Li3NbTe4 (space group P-43m) was studied in DFT-r2SCAN, where its E<sub>f</sub> equals -0.81 eV atom⁻¹.

Within DFT-r2SCAN, CaCuP (space group P6<sub>3</sub>/mmc, No. 194) is found to have an E<sub>f</sub> of -1.00 eV atom⁻¹.